Simulation summary

With DFT-LDA, we obtain for AlH6KRu (space group P312) (remark: doubtful: it includes the strain energy of another functional's geometry) a formation energy per atom of -0.37 eV/atom.